DFT results

| compound | case | method | remark | result |
|---|---|---|---|---|
| Si(110) with adsorbed H covering the rest of the surface | band of the Sb-H stretch of SbH2 bonded to Si (2 modes per cell) at the reacting site after the step SbH3(g) → SbH2* + H* (at two bonded surface atoms (bare Si and bare Si)), supercell cross-section 1.3 nm² | r2SCAN+rVV10 | the product may have lower forms | harmonic band position averaged over modes with intensities as weights 1925 1/cm; Morse-estimated fundamental ν$_{01}$ 1853 1/cm; harmonic frequency with H replaced by D 1367 1/cm |
| OH-terminated amorphous SiO$_{2}$ (4.1 OH nm⁻²) | band of the O-H stretch of hydrogen-bonded OH bonded to Si (one mode per cell) at the reacting site after the step O-H* + SiPh(OMe)3 → O-SiPh(OMe)2* + MeOH, supercell cross-section 1.5 nm² | r2SCAN+rVV10 | such values missed their lab check in r2SCAN+rVV10; one small patch, and a learned potential made the glass; the product may have lower forms | harmonic vibrational frequency 3474 1/cm; harmonic frequency with H replaced by D 2534 1/cm |